Calculated properties

At the r2SCAN+rVV10 level, triclinic C14H26AuF6N10Ni2O4P (P-1) shows a splitting between the top valence band and the next same-spin band of 0.15 eV.
According to r2SCAN, tetragonal La2Ir4GaSn3 (P-4m2) has a per-atom electron population of the occupied Ga(4s) states of 1.2, a barycentre of the filled part of the Ga 4s band referenced to the Fermi energy of -6.61 eV, a per-atom electron population of the occupied Ga(4p) states of 2.0, a barycentre of the filled part of the Ga 4p band referenced to the Fermi energy of -3.30 eV, a per-atom electron population of the occupied Sn(5s) states of 1.3 and a barycentre of the filled part of the Sn 5s band referenced to the Fermi energy of -8.16 eV.
At the r2SCAN level, monoclinic Zr2Ti3S2 (C2/m) shows a per-atom electron population of the occupied Zr(4d) states of 3.3, a barycentre of the filled part of the Zr 4d band referenced to the Fermi energy of -1.81 eV, a per-atom electron population of the occupied Ti(3d) states of 3.1, a barycentre of the filled part of the Ti 3d band referenced to the Fermi energy of -1.59 eV, a per-atom electron population of the occupied S(3p) states of 4.5 and a barycentre of the filled part of the S 3p band referenced to the Fermi energy of -6.20 eV.
At the r2SCAN level, orthorhombic Sc4HfAs5 (Immm) shows a ΔH_f of -1.52 eV per atom.
According to r2SCAN, cubic RhIrCuGa (F-43m) has a wavelength of the reflectance dip of 720 nm and a minimum reflectance of the dip of 50 %.
At the r2SCAN level, monoclinic Ca5Ga2Ge5 (C2/m) shows a per-atom electron population of the occupied Ge(4p) states of 3.4 and a barycentre of the filled part of the Ge 4p band referenced to the Fermi energy of -2.09 eV.
According to r2SCAN, ZrAuGe2 (P4/nmm) has an avg. Bader vol. (Zr) of 14.5 Å^3, an avg. Bader vol. (Au) of 19.1 Å^3 and an avg. Bader vol. (Ge) of 19.5 Å^3.
At the r2SCAN level, tetragonal Tb2InGe2 (P4/mbm) shows a wavelength of the reflectance dip of 530 nm and a minimum reflectance of the dip of 50 %.